Calculated properties

r2SCAN+rVV10 gives Ag(001) on HfC(110) (rock salt structure) a film–substrate separation of 2.11 Å. HSE06 predicts that the GaP/Si(001) heterojunction with Be replacing an interfacial Si atom (1.69×10¹⁴ per cm²) has an interfacial segregation energy (Si bulk reference) of -1.20 eV. r2SCAN with HSE06 band edges gives a vanadium monoboride/O-terminated diamond(100) Schottky contact (remark: this method failed its lab check) an n-SBH of 3.27 eV and a p-SBH of 2.03 eV. r2SCAN+rVV10 predicts that the TaN-terminated ditantalum nitride (10$\bar{1}$1)/lead(111) interface has a work of separation of 1.50 J m⁻², an adhesion energy W$_{ad}$ (capped at twice the metal's surface energy) of 0.93 J m⁻², a contact angle θ of 0 ° and a film–substrate separation of 2.23 Å.